N on O's site with added H near the interface of amorphous Al2O3 on β-Ga2O3(-201), 3.3 Å into the β-Ga2O3 from interface 1; TASK (remark: one site in one model; a metastable level in HSE06; the passivant doesn't stay bonded at the defect; its depth differs with its charge; the same calculation in HSE06 missed its lab check); (+4/+3) trap energy level above the β-Ga2O3 valence band (E_T − E_V) 0.39 eV